Simulation summary

Crystal  Space group  System  Theory  Remark  Surface energy [J/m²]
Tl8TiO6  R-3  (11-20) slab  r²SCAN+rVV10  perhaps lowered by a distortion  0.30
Li2Mo3Te4  R3  (10-11) slab  r²SCAN+rVV10  -  0.38
ordered Cd0.25Zn0.75O  Cmcm  (1 1 0) slab  r²SCAN  -  0.70
AlB2-type YB2  P6/mmm  (11-21) surface  r²SCAN  -  1.86
Na6WSiS8  I-4  (1 1 2) slab  r²SCAN  -  0.25
Zr2Be17  R-3m  (10-10) surface  r²SCAN+rVV10  -  2.96
Eu4ZrN4  C2/m  (2 0 -1) slab  r²SCAN  -  0.71
BaTiW29Al4Ge2B32  Cm  (0 0 1) slab, alternative slab cut  r²SCAN  -  0.87
CuInI2  I-42d  (1 1 0) slab  r²SCAN+rVV10  -  0.18
GaGe2Sb  I-42d  (0 0 1) slab  r²SCAN+rVV10  -  0.85
NaZrPd6  P4/mmm  (1 0 0) slab  r²SCAN  -  1.22
Ti3Al25  R-3m  (0001) slab  r²SCAN  -  0.90